ZrPt2 in Immm (lattice fixed to that of NbPt2) was studied in DFT (r2SCAN), where its wavenumber of the lowest-lying optical phonon at the Brillouin zone centre (negative if imaginary) equals 101.7 1/cm. Ti3Co in Immm (+3% shear strain between [100] and [001]) was studied in CHGNet 0.3.0 (machine-learned potential), where its strain energy equals 1.312 meV atom⁻¹ and its shear stress σ_s equals 1.058 GPa.